DFT results

Formula	System	Method	Remark	Result
bare Cu(111) slab	one impact of a neutral 25 eV Ar atom, incident along the normal, on a line that passes 1.39 Å from Cu at the top and 1.43 Å from Cu at the top, slab at 0 K	r²SCAN molecular dynamics	not checked against measurements; one trajectory, not a mean	Ar kinetic energy after reflection 1.26 eV; E_f/Ei of the scattered Ar 5.1 %; final polar angle of the scattered Ar atom relative to the surface normal 5 deg; scattering angle of reflected Ar relative to the incident direction 175 deg
Si(100)-(2×1) with F-saturated dimers (1 F on each dimer Si)	one impact of a neutral 15 eV Ar atom, incident along the normal, aimed at a point 0.1 Å from the highest atom, which is F, on a line that passes 0.11 Å from F 1.5 Å above the top and 0.60 Å from Si at the top, slab at 0 K	r²SCAN molecular dynamics	not checked against measurements; the total energy wasn't well conserved; one trajectory, not a mean	Ar kinetic energy after reflection 0.48 eV; E_f/Ei of the scattered Ar 3.2 %
bare Mo(110) slab	one impact of a neutral 15 eV Ar atom, impact along the surface normal, target point offset 0.1 Å from the highest Mo, lateral distances 0.10 Å to top Mo and 1.47 Å to subsurface Mo (2.1 Å deep), substrate temperature 0 K	RPBE molecular dynamics	not checked against measurements; one trajectory, not a mean	Ar kinetic energy after reflection 4.65 eV; E_f/Ei of the scattered Ar 31.0 %
pristine (1̄11) facet of m-HfO₂	one impact of a neutral 25 eV Ar atom, incident along the normal, aimed at a point 0.1 Å from the highest Hf atom, on a line that passes 1.69 Å from O at the top and 0.10 Å from Hf 0.9 Å below the top, slab at 0 K	PBEsol molecular dynamics	not checked against measurements; one trajectory, not a mean	Ar kinetic energy after reflection 11.28 eV; E_f/Ei of the scattered Ar 45.1 %
bare Ru(0001) slab	one impact of a neutral 25 eV Ar atom, incident along the normal, aimed at a point 0.1 Å from the middle of the widest gap between the top atoms, on a line that passes 1.46 Å from Ru at the top and 1.58 Å from Ru at the top, slab at 0 K	r²SCAN molecular dynamics	not checked against measurements; one trajectory, not a mean	Ar kinetic energy after reflection 3.24 eV; E_f/Ei of the scattered Ar 13.0 %; final polar angle of the scattered Ar atom relative to the surface normal 8 deg; scattering angle of reflected Ar relative to the incident direction 172 deg
bare W(110)	one impact of a neutral 35 eV Ar atom, incident along the normal, aimed at a point 0.1 Å from the highest W atom, on a line that passes 0.10 Å from W at the top and 1.48 Å from W 2.1 Å below the top, slab at 0 K	PBEsol molecular dynamics	not checked against measurements; one trajectory, not a mean	Ar kinetic energy after reflection 17.00 eV; E_f/Ei of the scattered Ar 48.6 %
(0001)-oriented graphite	one impact of a neutral 5 eV Ar atom, impact at 45° to the surface normal on a slab at 0 K, incoming line at perpendicular distances of 1.26 and 0.43 Å from two uppermost C atoms	r²SCAN molecular dynamics	not checked against measurements; the total energy wasn't well conserved; one trajectory, not a mean	Ar kinetic energy after reflection 2.70 eV; E_f/Ei of the scattered Ar 53.9 %
rearranged a-Si₃N₄ + F + NH system	one impact of a neutral 25 eV Ar atom, incident along the normal, aimed at a point 0.1 Å from the middle of the widest gap between the top atoms, on a line that passes 0.24 Å from H 1.7 Å below the top and 0.37 Å from N 2.5 Å below the top, slab at 0 K	r²SCAN molecular dynamics	not checked against measurements; the total energy wasn't well conserved; one trajectory, not a mean; a learned potential made the glass	Ar kinetic energy after reflection 2.10 eV; E_f/Ei of the scattered Ar 8.4 %
single-layer MoS₂	one impact of a neutral 15 eV Ar atom, incident along the normal, on a line that passes 1.44 Å from S at the top and 1.89 Å from S at the top, slab at 0 K	RPBE molecular dynamics	not checked against measurements; one trajectory, not a mean	Ar kinetic energy after reflection 6.00 eV; E_f/Ei of the scattered Ar 40.0 %